{"compound": "CH3BrClF", "space_group": "No. 62", "method": "HSE06+D3(BJ)", "atomic volume [Å³ per atom]": 15}
{"compound": "BaPbHgO2Cl2", "space_group": "Cm", "method": "WC", "atomic volume [Å³ per atom]": 23}
{"compound": "Mo3S4Se2", "space_group": "Cm", "system": "at 6 GPa", "method": "PET-MAD-S 1.6+D3(BJ) (machine-learned potential)", "atomic volume [Å³ per atom]": 17}
{"compound": "NaTaF6", "space_group": "P42/mcm", "method": "SG4", "atomic volume [Å³ per atom]": 15}
{"compound": "manganese carbide (Mn2C)", "space_group": "No. 140", "method": "DFT-r2SCAN", "atomic volume [Å³ per atom]": 9}
{"compound": "Mg2ZrGeN4", "space_group": "No. 10", "method": "DFT-r2SCAN", "atomic volume [Å³ per atom]": 11}
{"compound": "intermetallic Ti2Mo5Co", "space_group": "No. 47", "system": "uniaxially strained by +3% along [100]", "method": "PET-OMat-S (machine-learned potential)", "atomic volume [Å³ per atom]": 15}
{"compound": "barium calcium zinc sulfide (BaCaZnS3)", "space_group": "No. 63", "method": "DFT-PBEsol", "atomic volume [Å³ per atom]": 24}